Calculated properties

With rev-vdW-DF2, we obtain for trigonal Mo$_4$S$_3$SeTe$_4$ (P3m1, No. 156) (+3% isotropic strain within the (0001) plane) a volume of 22.6 Å³ per atom.

With HSE06+D3, we obtain for orthorhombic LiSbS$_2$ (Pnma, No. 62) (remark: doubtful: two programs disagree under rev-vdW-DF2) a volume of 21.5 Å³ per atom.